compound & symmetry & case & method & remark & result \\
\hline
CuAuZnSiSe₄ & I-4 & - & r2SCAN meta-GGA & - & formation energy per atom -0.38 eV per atom \\
K₃Rh₃TeSe₅ & Cm & - & RS-DDH & - & calculated energy gap 1.45 eV \\
Ca3AlN3 & P4/mmm & - & DFT (PBEsol) & without LO-TO splitting & highest phonon wavenumber at q = 0 (without LO–TO splitting) 950 cm⁻¹ \\
InGaAs2 & Cm & -0.75% biaxial strain in the (001) plane & r2SCAN meta-GGA & - & a 15.31 Å; unit cell dimension b 4.115 Å; lattice constant c 7.222 Å; calculated density 5.485 g/cm^3; average nearest-neighbor distance 2.499 Å; shortest In–X distance (X in the first shell) 2.588 Å \\
Cs₂Hg₂Br₂I₃Cl & Pm & - & PBEsol+D3(BJ) & doubtful: it includes the strain energy of another functional's geometry & formation energy per atom -1.20 eV per atom \\
anti-K2NiF4-type Ca₄As₂O & - & - & DFT-LDA & - & calculated energy gap 1.14 eV \\
AuAlS₂ & C2/c & -1.5% biaxial strain in the (001) plane & DFT (PBEsol) & - & strain energy 3.187 meV atom⁻¹; average in-plane normal stress (+ tensile, − compressive) -1.794 GPa \\
ZrWCoSi₂ & I-4m2 & - & PBEsol+DMFT & - & largest paramagnetic-state d-shell local moment at long times 0.615 μB; instantaneous d-shell moment (maximum over sites) 1.520 μB; mass enhancement factor 1.528 \\
Sr6SbAs2Br3 & C2/m & - & HSE06 hybrid DFT & doubtful: it includes the strain energy of another functional's geometry & E_mix (ref. Sr₂SbBr and Sr₂AsBr, both R-3m) 3.538 meV atom⁻¹ \\
Ga₂AlP₂As & P3m1 & +3.6% biaxial strain in the (0001) plane & PBEsol+D3(BJ) & - & mean atomic volume 22.0 Å³/atom \\
La₂Ga₂AlAs₅ & I-4m2 & on the lattice of In2Ga2AlAs5 & DFT (PBEsol) & - & electronic density of states near the Fermi level (within about 0.2 eV) 0.088 states/eV per atom \\
SnZr₂Se₃Te₃ & Cm & - & r2SCAN+rVV10 & - & mean atomic volume 29.2 Å³/atom \\
ZrNbGeS₆ & P3m1 & - & rVV10 & - & mean atomic volume 21.0 Å³/atom \\
Cs₃Au₂I & Immm & - & r2SCAN meta-GGA & - & formation energy per atom -0.83 eV per atom \\
MgSnP2O8 & C2/m & -0.5% biaxial strain in the (100) plane & DFT (PBEsol) & - & mean atomic volume 11.4 Å³/atom \\
LaNiRuSi₂ & I-4m2 & - & HSE06 hybrid DFT & - & bulk modulus B 131 GPa \\